DFT results

## Au2Ag3, (100)-cut slab, approx. thickness 10 Å, Zn instead of the outermost Ag
DFT-PBEsol results
density of states within about 0.2 eV of the Fermi energy: 0.347 states/eV per atom

## Cd2SnSiAs4 [I-42m]
DFT-PBEsol results
density of states within about 0.4 eV of the Fermi energy: 0.156 states/eV per atom